Calculated properties

Within DFT-r2SCAN, ScPb2TaO6 (Pmm2) (remark: doubtful) is found to have a hole mass (harmonic mean over directions) of 0.564 m_e.
Within DFT-PBE, GaAlP2 (#156) is found to have a hole mass (harmonic mean over directions) of 0.312 m_e.
Within GLLB-SC, an atomically thin sheet of Ba2SnGeSe4 (at the lattice parameters of Ba2SnGeS4) (remark: doubtful: the gap is so narrow that the bands may be inverted) is found to have a hole mass (harmonic mean over directions) of 0.116 m_e.
CuInW2O8 (#3) was studied in LAK (remark: doubtful), where its hole mass (harmonic mean over directions) equals 2.859 m_e.
WMoS2Se2 (#187) was studied in GFN1-xTB (tight binding) (remark: doubtful: it relaxed to a cell whose proportions differ from the given one's by over 8%), where its hole mass (harmonic mean over directions) equals 1.087 m_e, its shear modulus (Hill average) equals 33.05 GPa, its Young's modulus (Hill average) equals 82.72 GPa, its elastic constant C11 equals 166.1 GPa and its elastic constant C12 equals 30.76 GPa.
Within DFT-PBEsol, a sheet of Mo2S3Se (+0.5% biaxial strain in its plane) (remark: doubtful) is found to have a hole mass (harmonic mean over directions) of 0.580 m_e.
Sn3SiO8 (#71) was studied in DFT-PBE, where its hole mass (harmonic mean over directions) equals 1.451 m_e.
Within GLLB-SC, wurtzite SnC (#186) (under biaxial strain of +1.5% in the (0001) plane) is found to have a hole mass (harmonic mean over directions) of 0.187 m_e.
Within DFT-r2SCAN, AlNbO4 (#115) (remark: doubtful) is found to have a hole mass (harmonic mean over directions) of 1.060 m_e.
SnSi3C4 (#215) (+1.6% strain applied along the [111] axis) was studied in GFN1-xTB (tight binding) (remark: doubtful), where its hole mass (harmonic mean over directions) equals 1.047 m_e.
Ca3Ga2N4 (#15) was studied in DFT-PBE, where its hole mass (harmonic mean over directions) equals 0.543 m_e.
Within DFT-PBE, elpasolite Cs2NaInCl6 (under biaxial strain of -0.8% in the (001) plane) (remark: doubtful) is found to have a hole mass (harmonic mean over directions) of 1.609 m_e.
cubic Na2WO4 (-4.5% strain applied along the [111] axis) was studied in DFT (LDA), where its hole mass (harmonic mean over directions) equals 3.863 m_e.
Within GFN1-xTB (tight binding), Zr2SnPtS8 (#12) (under biaxial strain of +2.4% in the (100) plane) is found to have a hole mass (harmonic mean over directions) of 0.780 m_e, an energy relative to the unstrained cell of 4.154 meV/atom and a mean in-plane stress, positive in tension of 1.395 GPa.
TiSiC2 (#156) (at the lattice parameters of ZrSiC2) was studied in DFT-PBEsol (remark: doubtful), where its hole mass (harmonic mean over directions) equals 1.720 m_e.
H2HgGeO4 (#26) (at the lattice parameters of H2HgSiO4) was studied in DFT-r2SCAN (remark: doubtful: a control may not isolate what it is meant to, or may not be quite as described), where its hole mass (harmonic mean over directions) equals 1.743 m_e.